Calculated properties

Crystal; Case; Functional; Remark; Result
gas-phase reaction Mg(OMe)2 + NH3 → Mg(NH2)(OMe) + MeOH; -; transition-state theory on CCSD(T)//PBE0-D3(BJ); "not checked against measurements; the saddle lies below the separated products; the reactants first form a complex; the barrier from the reactants' complex may be much higher"; "log10 of the rate per molecule in s⁻¹ under 100 Pa of the co-reactant (200 °C) 1.8; log10 of the rate per molecule in s⁻¹ under 100 Pa of the co-reactant (300 °C) 3.0; log10 of the rate per molecule in s⁻¹ under 100 Pa of the co-reactant (400 °C) 3.8"
the gas-phase reaction Ir(iPr-amd)(chd) + H2 → IrH(chd) + HiPr-amd; chd: 1,3-cyclohexadiene, iPr-amd: N,N'-diisopropylacetamidinato; transition-state theory on ωB97M-V//PBE0-D3(BJ); "not checked against measurements; the saddle lies below the separated products; oxidative addition wasn't searched"; "log10 of the rate per molecule in s⁻¹ under 100 Pa of the co-reactant (300 °C) -2.7; log10 of the rate per molecule in s⁻¹ under 100 Pa of the co-reactant (400 °C) -0.7"